Simulation summary

At the transition-state theory with Eckart tunneling on CCSD(T)//ωB97X-D3(BJ) level, the protonolysis reaction MoO2Br2(g) + CH3SH(g) → MoO2(CH3S)Br(g) + HBr(g) (remark: the same calculation in ωB97M-V missed its lab check on rates; its basis overbinds saddles with such heavy atoms, so the barrier is probably too low) shows a log10 of the rate constant in cm³ molecule⁻¹ s⁻¹ (100 °C, high-pressure limit) of -23.0, a log10 of the rate constant in cm³ molecule⁻¹ s⁻¹ (200 °C, high-pressure limit) of -21.2, a log10 of the rate constant in cm³ molecule⁻¹ s⁻¹ (300 °C, high-pressure limit) of -20.0 and a log10 of the rate constant in cm³ molecule⁻¹ s⁻¹ (400 °C, high-pressure limit) of -19.2. At the transition-state theory with Eckart tunneling on PW6B95-D3(BJ)//ωB97X-D3(BJ) level, the protonolysis reaction Ta(CH3O)5(g) + HI(g) → Ta(CH3O)4I(g) + CH3OH(g) (remark: the same calculation in ωB97M-V missed its lab check on rates; a lower saddle may exist; overstated, as the saddle lies below the reactants) shows a log10 of the rate constant in cm³ molecule⁻¹ s⁻¹ (100 °C, high-pressure limit) of -11.9, a log10 of the rate constant in cm³ molecule⁻¹ s⁻¹ (200 °C, high-pressure limit) of -12.4, a log10 of the rate constant in cm³ molecule⁻¹ s⁻¹ (300 °C, high-pressure limit) of -12.7 and a log10 of the rate constant in cm³ molecule⁻¹ s⁻¹ (400 °C, high-pressure limit) of -12.9. At the transition-state theory with Eckart tunneling on CCSD(T)//ωB97X-D3(BJ) level, the gas-phase ligand exchange SiHCl3 + BBr3 → SiBrCl3 + BHBr2 (remark: not checked against measurements; its basis overbinds saddles with such heavy atoms, so the barrier is probably too low) shows a log10 of the rate constant in cm³ molecule⁻¹ s⁻¹ (100 °C, high-pressure limit) of -30.8, a log10 of the rate constant in cm³ molecule⁻¹ s⁻¹ (200 °C, high-pressure limit) of -27.5, a log10 of the rate constant in cm³ molecule⁻¹ s⁻¹ (300 °C, high-pressure limit) of -25.3 and a log10 of the rate constant in cm³ molecule⁻¹ s⁻¹ (400 °C, high-pressure limit) of -23.8. At the transition-state theory with Eckart tunneling on ωB97M-V//ωB97X-D3(BJ) level, the protonolysis reaction Zn(C2H5)(NH2)(g) + NH3(g) → Zn(NH2)2(g) + C2H6(g) (remark: this method missed its lab check on rates) shows a log10 of the rate constant in cm³ molecule⁻¹ s⁻¹ (100 °C, high-pressure limit) of -28.1, a log10 of the rate constant in cm³ molecule⁻¹ s⁻¹ (200 °C, high-pressure limit) of -25.2, a log10 of the rate constant in cm³ molecule⁻¹ s⁻¹ (300 °C, high-pressure limit) of -23.2 and a log10 of the rate constant in cm³ molecule⁻¹ s⁻¹ (400 °C, high-pressure limit) of -21.7. At the transition-state theory with Eckart tunneling on CCSD(T)//ωB97X-D3(BJ) level, the protonolysis reaction Ta(CH3)3Cl2(g) + HBr(g) → Ta(CH3)3BrCl(g) + HCl(g) (remark: the same calculation in ωB97M-V missed its lab check on rates; its basis overbinds saddles with such heavy atoms, so the barrier is probably too low) shows a log10 of the rate constant in cm³ molecule⁻¹ s⁻¹ (100 °C, high-pressure limit) of -21.2, a log10 of the rate constant in cm³ molecule⁻¹ s⁻¹ (200 °C, high-pressure limit) of -19.6, a log10 of the rate constant in cm³ molecule⁻¹ s⁻¹ (300 °C, high-pressure limit) of -18.4 and a log10 of the rate constant in cm³ molecule⁻¹ s⁻¹ (400 °C, high-pressure limit) of -17.6. At the transition-state theory with Eckart tunneling on PBE0-D3(BJ)//ωB97X-D3(BJ) level, the gas-phase silylation Ni(dmap)2 + Si2H6 → Ni(SiH3)(dmap) + SiH3OCH(CH2N(CH3)2)(CH3) (dmap: 1-dimethylamino-2-propoxide) (remark: not checked against measurements; part of the path wasn't followed, so the barrier may be higher; needs a change of spin, so may be far slower; another path, which needs no crossing of spins, may set the rate) shows a log10 of the rate constant in cm³ molecule⁻¹ s⁻¹ (100 °C, triplet path, high-pressure limit) of -17.4, a log10 of the rate constant in cm³ molecule⁻¹ s⁻¹ (200 °C, triplet path, high-pressure limit) of -16.9, a log10 of the rate constant in cm³ molecule⁻¹ s⁻¹ (300 °C, triplet path, high-pressure limit) of -16.5 and a log10 of the rate constant in cm³ molecule⁻¹ s⁻¹ (400 °C, triplet path, high-pressure limit) of -16.2. According to transition-state theory with Eckart tunneling on PW6B95-D3(BJ)//ωB97X-D3(BJ), the abstraction reaction SiH(CH3)3 + CF3 → SiH(CH2)(CH3)2 + CHF3 in the gas phase has a log10 of the rate constant in cm³ molecule⁻¹ s⁻¹ (100 °C, high-pressure limit) of -17.6, a log10 of the rate constant in cm³ molecule⁻¹ s⁻¹ (200 °C, high-pressure limit) of -16.9, a log10 of the rate constant in cm³ molecule⁻¹ s⁻¹ (300 °C, high-pressure limit) of -16.4 and a log10 of the rate constant in cm³ molecule⁻¹ s⁻¹ (400 °C, high-pressure limit) of -16.0. At the transition-state theory with Eckart tunneling on CCSD(T)//ωB97X-D3(BJ) level, gas-phase ligand exchange between RuOF4 and SiH2I2 to form RuOF3I and SiH2FI (remark: not checked against measurements; its basis overbinds saddles with such heavy atoms, so the barrier is probably too low) shows a log10 of the rate constant in cm³ molecule⁻¹ s⁻¹ (100 °C, high-pressure limit) of -17.0, a log10 of the rate constant in cm³ molecule⁻¹ s⁻¹ (200 °C, high-pressure limit) of -16.5, a log10 of the rate constant in cm³ molecule⁻¹ s⁻¹ (300 °C, high-pressure limit) of -16.2 and a log10 of the rate constant in cm³ molecule⁻¹ s⁻¹ (400 °C, high-pressure limit) of -16.0.